| Compound | Space group | Functional | Remark | Total magnetic moment per atom [μB per atom] |
|---|---|---|---|---|
| K2LiOsO6 | Imm2 | r²SCAN | - | 0.00 |
| Fe(IO3)3 | P63, #173 | r2SCAN+rVV10 | - | 0.00 |
| kesterite Cu2ZnGeS4 | I-4, #82 | r2SCAN+rVV10 | - | 0.00 |
| MnCrTi2O6 (manganese chromium titanium oxide) | P1, #1 | r2SCAN+U | - | 0.10 |
| (C2H3N)(CNI) | R3m, #160 | r2SCAN+D4 | - | 0.00 |
| V2F5 (vanadium fluoride) | C2/c, #15 | r2SCAN+U+rVV10 | the magnetic order is undecided | 0.71 |
| LaCuZnP2 (lanthanum copper zinc phosphide) | P21/m, #11 | GGA-PBE | - | 0.00 |
| SnF4 | F222 | GGA-PBE | - | 0.00 |